Calculated properties

Task: estimate the PBEsol result for orthorhombic Fe4GaOs2Sn (space group Amm2) (-2.4% (010) biaxial strain).
Answer: volume 13.0 Å³ per atom

Q: What does MACE-MPA-0 (machine-learned potential) give for Mg2GdAg (space group I4/mmm)?
A: The volume is 22.6 Å³ per atom.